DFT results

We ran DFT (r2SCAN) on Ir6 Mo1 Ti1 (space group Fm-3m) and found that its ΔHf is -0.59 eV atom⁻¹.
When Al2 La3 Sn2 (space group Immm) is calculated with DFT (PBEsol), the shear modulus is 37 GPa and the E-modulus is 92 GPa.
When Cu1 Sn2 (space group Fm-3m) is calculated with r2SCAN+rVV10, the bulk elastic modulus is 76 GPa.
When Ca3 Ga3 N5 (space group P-1) is calculated with DFT (PBEsol), the density ρ is 4.43 g cm⁻³ and the decomposition energy (negative if stable) is 37 meV atom⁻¹.
When the (10-14) surface of C2 Mo1 Ti1 (space group R-3m) is calculated with RPA, on RPBE's structures, the CO adsorption energy E_ads calculated within the random-phase approximation (RPA) is -0.08 eV.
When Lu12CoTa3O28 (space group C2) is calculated with PBE0, the computed band-gap energy is 2.56 eV.
When the (100) surface of Hf1 K4 Te4 (space group P42/nmc) is calculated with r2SCAN+rVV10, the surface energy is 0.27 J/m².
When Ca6 O1 Si2 (space group P21/c) is calculated with DD-r2SCANH, the computed band-gap energy is 0.80 eV.
When Bi2 Se6 Sr3 (space group C2/m) is calculated with DFT (r2SCAN), the density ρ is 5.72 g cm⁻³, the decomposition energy (negative if stable) is 35 meV atom⁻¹ and the cohesive energy of the solid is 3.74 eV atom⁻¹.
When the (010) surface of Pb2AuI7 (space group P-1) is calculated with r2SCAN+rVV10, the IP is 6.65 eV.
When Cr2 Ge1 O6 (space group P42/mnm) is calculated with DFT (r2SCAN), the cell volume per atom is 9.4 Å³/atom.
We ran DFT (r2SCAN) on Ga5 La3 O12 (space group Ia-3d) and found that its hole polaron level above the VBM is 1.47 eV, its self-trapping energy EST of a hole is 0.42 eV and its depth of the small hole polaron state localised on oxygen is 1.47 eV.